Task: estimate the r2SCAN+U result for monoclinic CsU$_{2}$(PO$_{4}$)$_{3}$ (P2$_{1}$/c).
Answer: valence-band effective DOS at 300 K 9.4e+20 per cm³, spacing between the uppermost valence band and the next one of like spin 0.00 eV and depth of the opposite-spin valence-band top below the VBM 2.08 eV

Q: What does r2SCAN+rVV10 give for KZnPuSe3 (Cmcm)?
A: The valence-band effective DOS at 300 K is 3.9e+19 per cm³, the spacing between the uppermost valence band and the next one of like spin is 0.09 eV and the depth of the opposite-spin valence-band top below the VBM is 1.26 eV.

Task: estimate the r2SCAN+rVV10 result for TlNpBr6 (R-3).
Answer: valence-band effective DOS at 300 K 2.6e+19 per cm³, spacing between the uppermost valence band and the next one of like spin 0.56 eV and depth of the opposite-spin valence-band top below the VBM 0.38 eV

Q: What does r2SCAN+rVV10 give for tetragonal NaPuCl$_{4}$ (P4/mmm)?
A: The valence-band effective DOS at 300 K is 2e+20 per cm³, the spacing between the uppermost valence band and the next one of like spin is 0.15 eV and the depth of the opposite-spin valence-band top below the VBM is 1.65 eV.